1. Na$_{2}$LiPt$_{2}$O$_{6}$ (space group C2/m, #12): r2SCAN orbital-resolved DOS at E$_{F}$ for Pt 5d (eV⁻¹ per Pt atom) 1.19, orbital-resolved DOS at E$_{F}$ for O 2p (eV⁻¹ per O atom) 0.54
2. CoZnSn (space group P21/m): r2SCAN orbital-resolved DOS at E$_{F}$ for Co 3d (eV⁻¹ per Co atom) 0.60, orbital-resolved DOS at E$_{F}$ for Zn 3d (eV⁻¹ per Zn atom) 0.010, orbital-resolved DOS at E$_{F}$ for Sn 5s (eV⁻¹ per Sn atom) 0.044, orbital-resolved DOS at E$_{F}$ for Sn 5p (eV⁻¹ per Sn atom) 0.32
3. Cu$_{2}$NpI$_{6}$ (space group C2/m, #12): r²SCAN+U+rVV10 orbital-resolved DOS at E$_{F}$ for Cu 3d (eV⁻¹ per Cu atom) 0.27, orbital-resolved DOS at E$_{F}$ for Np 6d (eV⁻¹ per Np atom) 0.013, orbital-resolved DOS at E$_{F}$ for Np 5f (eV⁻¹ per Np atom) 1.75, orbital-resolved DOS at E$_{F}$ for I 5p (eV⁻¹ per I atom) 0.31
4. Sc4Pt3Zn (space group R-3m): r2SCAN orbital-resolved DOS at E$_{F}$ for Sc 3d (eV⁻¹ per Sc atom) 0.64, orbital-resolved DOS at E$_{F}$ for Pt 5d (eV⁻¹ per Pt atom) 0.28, orbital-resolved DOS at E$_{F}$ for Zn 3d (eV⁻¹ per Zn atom) 0.009
5. La$_{3}$Au$_{4}$Al$_{7}$ (space group C2/m, #12): r2SCAN orbital-resolved DOS at E$_{F}$ for La 5d (eV⁻¹ per La atom) 0.66, orbital-resolved DOS at E$_{F}$ for La 4f (eV⁻¹ per La atom) 0.071, orbital-resolved DOS at E$_{F}$ for Au 5d (eV⁻¹ per Au atom) 0.075, orbital-resolved DOS at E$_{F}$ for Al 3p (eV⁻¹ per Al atom) 0.29
6. La$_{2}$CoInSn (space group P4/mmm, #123): r2SCAN orbital-resolved DOS at E$_{F}$ for La 5d (eV⁻¹ per La atom) 0.56, orbital-resolved DOS at E$_{F}$ for La 4f (eV⁻¹ per La atom) 0.088, orbital-resolved DOS at E$_{F}$ for Co 3d (eV⁻¹ per Co atom) 0.26, orbital-resolved DOS at E$_{F}$ for In 5s (eV⁻¹ per In atom) 0.066, orbital-resolved DOS at E$_{F}$ for In 5p (eV⁻¹ per In atom) 0.27, orbital-resolved DOS at E$_{F}$ for Sn 5s (eV⁻¹ per Sn atom) 0.033
7. SrPt$_{5}$Au$_{7}$ (space group Imm2, #44): r2SCAN orbital-resolved DOS at E$_{F}$ for Sr 4d (eV⁻¹ per Sr atom) 0.13, orbital-resolved DOS at E$_{F}$ for Pt 5d (eV⁻¹ per Pt atom) 0.64, orbital-resolved DOS at E$_{F}$ for Au 5d (eV⁻¹ per Au atom) 0.13
8. Pd8Ga2Al (space group C2/m): r2SCAN orbital-resolved DOS at E$_{F}$ for Pd 4d (eV⁻¹ per Pd atom) 0.26, orbital-resolved DOS at E$_{F}$ for Ga 4s (eV⁻¹ per Ga atom) 0.093, orbital-resolved DOS at E$_{F}$ for Ga 4p (eV⁻¹ per Ga atom) 0.35, orbital-resolved DOS at E$_{F}$ for Al 3p (eV⁻¹ per Al atom) 0.31